With LDA, we obtain for Mg3La3Cu2AuZn3 (space group Imm2) (remark: doubtful: it includes the strain energy of another functional's geometry) an excess enthalpy over a mechanical mixture of F-43m MgLaCuZn and F-43m MgLaAuZn of 2.421 meV/atom.